r2SCAN run on amorphous In-Ga-Zn oxide (In:Ga:Zn = 3:1:1), In atom (neighbours O at 2.04, 2.16, 2.39 and 2.51 Å; H at 1.73 Å; nearest metal In at 3.19 Å; 1.73 Å from the defect) at an O vacancy holding one H (charge -1; as H on metal; the missing O was bonded to 2 In and 1 Ga; nearest metals In at 2.0 Å, Ga at 2.2 Å, In at 2.3 Å, In at 3.4 Å and Ga at 3.6 Å) (remark: not checked against measurements; a learned potential made the glass; metals trap two of the electrons, and in HSE06 such forms are almost never as stable as charge +1; without the cell's charged background, about 0.2 eV higher per unit of positive charge; with the core hole its sign may differ) finished: initial-state chemical shift of the In 1s binding energy from its mean in the defect-free film = 0.38 eV, defect-induced initial-state shift in the In 1s binding energy of the same atom = 0.06 eV
r2SCAN run on amorphous InZnO_x (In/Zn = 1/2), In atom (bonded to 6 O; 3.93 Å from the defect) at an O vacancy (charge +2; the missing O was bonded to 4 Zn; nearest metals Zn at 2.0 Å, Zn at 2.4 Å, Zn at 2.8 Å, Zn at 2.8 Å and Zn at 3.1 Å) (remark: not checked against measurements; a learned potential made the glass; includes a lasting rearrangement of the glass; without the cell's charged background, about 0.2 eV higher per unit of positive charge; with the core hole its sign may differ) finished: initial-state chemical shift of the In 1s binding energy from its mean in the defect-free film = -0.13 eV, defect-induced initial-state shift in the In 1s binding energy of the same atom = 0.05 eV